Simulation summary

HSE06 hybrid DFT predicts that the point defect Ru_{Hf} in monoclinic hafnium(IV) oxide [P2₁/c, No. 14] (in its lowest form at each charge) (remark: the supercell may bias an open shell's anisotropy; not checked against measurements) has a formation energy change ΔE_form at the VBM for defect charge -1 and a -1.5% hydrostatic change in cell volume of 9 meV, a formation energy change ΔE_form at the VBM for defect charge -1 and a +1.5% hydrostatic change in cell volume of 14 meV, a strain-induced shift in formation energy under -2% in-plane biaxial strain on (001), q = -1, EF = E_VBM of -36 meV, a strain-induced shift in formation energy under +2% in-plane biaxial strain on (001), q = -1, EF = E_VBM of 39 meV, a ΔEf (q = -1, EF = E_VBM) at -1% strain under uniaxial stress along [100] of 45 meV and a ΔEf (q = -1, EF = E_VBM) at +1% strain under uniaxial stress along [100] of -42 meV.
HSE06 hybrid DFT gives the point defect Sb_{Al} in corundum (aluminum(III) oxide) (in its lowest form at each charge) (remark: not checked against measurements) a formation energy change ΔE_form at the VBM for defect charge +2 and a -1.5% hydrostatic change in cell volume of 232 meV, a formation energy change ΔE_form at the VBM for defect charge +2 and a +1.5% hydrostatic change in cell volume of -223 meV, a strain-induced shift in formation energy under -2% in-plane biaxial strain on (001), q = +2, EF = E_VBM of 608 meV, a strain-induced shift in formation energy under +2% in-plane biaxial strain on (001), q = +2, EF = E_VBM of -145 meV, a ΔEf (q = +2, EF = E_VBM) at -1% strain under uniaxial stress along [100] of 107 meV and a ΔEf (q = +2, EF = E_VBM) at +1% strain under uniaxial stress along [100] of -26 meV.
HSE06 hybrid DFT gives the point defect Ga_{Si} in alpha-quartz silicon(IV) oxide (in its lowest form at each charge) (remark: the supercell may bias an open shell's anisotropy; not checked against measurements) a formation energy relative to the unstrained crystal at -1.5% hydrostatic volume strain, defect charge 0 of 30 meV, a formation energy relative to the unstrained crystal at +1.5% hydrostatic volume strain, defect charge 0 of -28 meV, a formation energy at -2% (001) biaxial strain relative to the unstrained crystal, q = 0 of 89 meV, a formation energy at +2% (001) biaxial strain relative to the unstrained crystal, q = 0 of -88 meV, a change in defect formation energy at -1% strain under uniaxial stress along [100] for charge state 0, most favorable orientation of 4 meV and a change in defect formation energy at +1% strain under uniaxial stress along [100] for charge state 0, most favorable orientation of -32 meV.
HSE06 hybrid DFT predicts that the point defect Cr_{In} in bixbyite diindium trioxide [Ia-3, No. 206] (in its lowest form at each charge) (remark: the supercell may bias an open shell's anisotropy; not checked against measurements) has a formation energy change ΔE_form at the VBM for defect charge +1 and a -1.5% hydrostatic change in cell volume of -168 meV, a formation energy change ΔE_form at the VBM for defect charge +1 and a +1.5% hydrostatic change in cell volume of 160 meV, a formation energy relative to the unstrained crystal at -2% biaxial strain in the (001) plane, most stable orientation, defect charge +1, Fermi energy at the valence band edge of -210 meV, a formation energy relative to the unstrained crystal at +2% biaxial strain in the (001) plane, most stable orientation, defect charge +1, Fermi energy at the valence band edge of 231 meV, a change in defect formation energy at -1% strain under uniaxial stress along [110] for charge state +1, most favorable orientation, Fermi level at the VBM of -36 meV and a change in defect formation energy at +1% strain under uniaxial stress along [110] for charge state +1, most favorable orientation, Fermi level at the VBM of 33 meV.
DFT (PBEsol) predicts that Re on Al's site in θ-CuAl2 [I4/mcm] (remark: not checked against measurements) has a change in defect formation energy at -1.5% volumetric strain under hydrostatic deformation of -56 meV, a change in defect formation energy at +1.5% volumetric strain under hydrostatic deformation of 56 meV, a change in defect formation energy at -2% biaxial strain in the (001) plane of 9 meV, a change in defect formation energy at +2% biaxial strain in the (001) plane of -67 meV, a formation energy change ΔE_form (uniaxial stress ∥ [100], -1% strain) of -2 meV and a formation energy change ΔE_form (uniaxial stress ∥ [100], +1% strain) of -11 meV.
HSE06 hybrid DFT predicts that B on Al's site next to Si on Al's site in wurtzite AlN [P63mc] (in its lowest form at each charge) (remark: not checked against measurements) has a formation energy change ΔE_form at the VBM for defect charge +1 and a -1.5% hydrostatic change in cell volume of -218 meV, a formation energy change ΔE_form at the VBM for defect charge +1 and a +1.5% hydrostatic change in cell volume of 203 meV, a strain-induced shift in formation energy under +2% in-plane biaxial strain on (001), q = +1, EF = E_VBM of 486 meV, a change in defect formation energy at -1% strain under uniaxial stress along [100] for charge state +1, most favorable orientation, Fermi level at the VBM of -155 meV and a change in defect formation energy at +1% strain under uniaxial stress along [100] for charge state +1, most favorable orientation, Fermi level at the VBM of 57 meV.
HSE06 hybrid DFT gives the Hᵢ–B_{Ge} center in zinc-blende Si₀.₅Ge₀.₅ (an ordered alloy, in its lowest form at each charge) (remark: the pair may not be bound; not checked against measurements) a formation energy change ΔE_form at the VBM for defect charge -2 and a -1.5% hydrostatic change in cell volume of -164 meV, a formation energy change ΔE_form at the VBM for defect charge -2 and a +1.5% hydrostatic change in cell volume of 152 meV, a formation energy relative to the unstrained crystal at -2% biaxial strain in the (001) plane, most stable orientation, defect charge -2, Fermi energy at the valence band edge of -500 meV, a change in defect formation energy at -1% strain under uniaxial stress along [110] for charge state -2, most favorable orientation, Fermi level at the VBM of -216 meV and a change in defect formation energy at +1% strain under uniaxial stress along [110] for charge state -2, most favorable orientation, Fermi level at the VBM of -32 meV.
HSE06 hybrid DFT predicts that the Zn_{Si}–N_{Si} center in diamond cubic elemental silicon [Fd-3m, No. 227] (in its lowest form at each charge) has a formation energy relative to the unstrained crystal at -1.5% hydrostatic volume strain, defect charge 0 of -212 meV, a strain-induced change in formation energy of the defect in charge state 0, most favourable orientation, (001) biaxial strain of -2% of -490 meV, a change in defect formation energy at -1% strain under uniaxial stress along [110] for charge state 0, most favorable orientation of -158 meV and a change in defect formation energy at +1% strain under uniaxial stress along [110] for charge state 0, most favorable orientation of 44 meV.
HSE06 hybrid DFT gives the point defect Pt_{Mg} in rock-salt magnesium monoxide (in its lowest form at each charge) (remark: not checked against measurements) a formation energy change ΔE_form at the VBM for defect charge +2 and a -1.5% hydrostatic change in cell volume of 78 meV, a formation energy change ΔE_form at the VBM for defect charge +2 and a +1.5% hydrostatic change in cell volume of -74 meV, a formation energy relative to the unstrained crystal at -2% biaxial strain in the (001) plane, most stable orientation, defect charge +2, Fermi energy at the valence band edge of 250 meV, a formation energy relative to the unstrained crystal at +2% biaxial strain in the (001) plane, most stable orientation, defect charge +2, Fermi energy at the valence band edge of -80 meV, a change in defect formation energy at -1% strain under uniaxial stress along [110] for charge state +2, most favorable orientation, Fermi level at the VBM of 98 meV and a change in defect formation energy at +1% strain under uniaxial stress along [110] for charge state +2, most favorable orientation, Fermi level at the VBM of 57 meV.
DFT (PBEsol) predicts that the point defect Au_{Co} in B20 cobalt monosilicide [P2₁3, No. 198] (remark: not checked against measurements) has a change in defect formation energy at -1.5% volumetric strain under hydrostatic deformation of 216 meV, a change in defect formation energy at +1.5% volumetric strain under hydrostatic deformation of -206 meV, a change in defect formation energy at -2% biaxial strain in the (001) plane of 361 meV, a change in defect formation energy at +2% biaxial strain in the (001) plane of -324 meV, a formation energy change ΔE_form (uniaxial stress ∥ [100], -1% strain) of 63 meV and a formation energy change ΔE_form (uniaxial stress ∥ [100], +1% strain) of -60 meV.
HSE06 hybrid DFT gives the F_{C}–B_{C} center in 4H-carborundum (in its lowest form at each charge) (remark: not checked against measurements) a formation energy change ΔE_form at the VBM for defect charge +2 and a -1.5% hydrostatic change in cell volume of 200 meV, a formation energy change ΔE_form at the VBM for defect charge +2 and a +1.5% hydrostatic change in cell volume of -202 meV, a strain-induced shift in formation energy under -2% in-plane biaxial strain on (001), q = +2, EF = E_VBM of 690 meV, a strain-induced shift in formation energy under +2% in-plane biaxial strain on (001), q = +2, EF = E_VBM of -416 meV, a change in defect formation energy at -1% strain under uniaxial stress along [100] for charge state +2, most favorable orientation, Fermi level at the VBM of 231 meV and a change in defect formation energy at +1% strain under uniaxial stress along [100] for charge state +2, most favorable orientation, Fermi level at the VBM of -52 meV.
DFT (PBEsol) gives the point defect Re_{Au} in Au (gold) [Fm-3m, No. 225] (remark: this method missed its lab check) a change in defect formation energy at -1.5% volumetric strain under hydrostatic deformation of -35 meV, a change in defect formation energy at +1.5% volumetric strain under hydrostatic deformation of 33 meV, a change in defect formation energy at +2% biaxial strain in the (111) plane of 0 meV, a formation energy change ΔE_form (uniaxial stress ∥ [100], -1% strain) of -4 meV and a formation energy change ΔE_form (uniaxial stress ∥ [100], +1% strain) of -2 meV.
HSE06 hybrid DFT gives the point defect O_{C} in C (carbon) [Fd-3m, No. 227] (in its lowest form at each charge) (remark: the spin is unsure) a formation energy relative to the unstrained crystal at -1.5% hydrostatic volume strain, defect charge 0 of 184 meV, a formation energy relative to the unstrained crystal at +1.5% hydrostatic volume strain, defect charge 0 of -183 meV, a strain-induced change in formation energy of the defect in charge state 0, most favourable orientation, (001) biaxial strain of -2% of 166 meV, a strain-induced change in formation energy of the defect in charge state 0, most favourable orientation, (001) biaxial strain of +2% of -573 meV, a change in defect formation energy at -1% strain under uniaxial stress along [110] for charge state 0, most favorable orientation of -58 meV and a change in defect formation energy at +1% strain under uniaxial stress along [110] for charge state 0, most favorable orientation of -162 meV.
DFT (PBEsol) predicts that the point defect Pt_{Nb} in Nb (columbium) [Im-3m, No. 229] (remark: this method makes the host too soft in shear; this method missed its lab check) has a change in defect formation energy at -1.5% volumetric strain under hydrostatic deformation of -70 meV, a change in defect formation energy at +1.5% volumetric strain under hydrostatic deformation of 70 meV, a change in defect formation energy at -2% biaxial strain in the (110) plane of -30 meV, a change in defect formation energy at +2% biaxial strain in the (110) plane of 78 meV, a formation energy change ΔE_form (uniaxial stress ∥ [100], -1% strain) of -16 meV and a formation energy change ΔE_form (uniaxial stress ∥ [100], +1% strain) of 13 meV.
HSE06 hybrid DFT predicts that Si on La's site next to interstitial H in hexagonal La2O3 [P-3m1] (in its lowest form at each charge) (remark: not checked against measurements) has a formation energy change ΔE_form at the VBM for defect charge +2 and a -1.5% hydrostatic change in cell volume of 25 meV, a formation energy change ΔE_form at the VBM for defect charge +2 and a +1.5% hydrostatic change in cell volume of -41 meV, a strain-induced shift in formation energy under -2% in-plane biaxial strain on (001), q = +2, EF = E_VBM of -455 meV, a strain-induced shift in formation energy under +2% in-plane biaxial strain on (001), q = +2, EF = E_VBM of 429 meV, a change in defect formation energy at -1% strain under uniaxial stress along [100] for charge state +2, most favorable orientation, Fermi level at the VBM of 2 meV and a change in defect formation energy at +1% strain under uniaxial stress along [100] for charge state +2, most favorable orientation, Fermi level at the VBM of 14 meV.
DFT (PBEsol) gives the point defect Ge_{Zr} in cubic zirconium(III) nitride (remark: not checked against measurements) a change in defect formation energy at -1.5% volumetric strain under hydrostatic deformation of 25 meV, a change in defect formation energy at +1.5% volumetric strain under hydrostatic deformation of -34 meV, a change in defect formation energy at -2% biaxial strain in the (001) plane of 19 meV, a change in defect formation energy at +2% biaxial strain in the (001) plane of -97 meV, a formation energy change ΔE_form (uniaxial stress ∥ [100], -1% strain) of 9 meV and a formation energy change ΔE_form (uniaxial stress ∥ [100], +1% strain) of -17 meV.